First-principles data

Q: What does r2SCAN+rVV10 give for InSe3Y(010) surface (space group Cmc2_1, orthorhombic)?
A: The surface energy per unit area is 0.1 J m⁻².

Q: What does the study of doping limits (r2SCAN, against HSE06's band edges) give for spinel CdSe4Y2?
A: The depth of the n-type pinning level below the bottom of the conduction band is -0.796 eV and the p-type doping limit relative to the valence band maximum is 0.24 eV.

Q: What does DFT-HSE06 give for LiInW2O8 (lithium indium tungstate) (space group C2/c, monoclinic)?
A: The calculated minimum direct band gap is 4.73 eV.

Task: estimate the DFT-r2SCAN result for NiO4Te (space group P2_1/c, monoclinic).
Answer: magnetic moment 0.0 μ_B/atom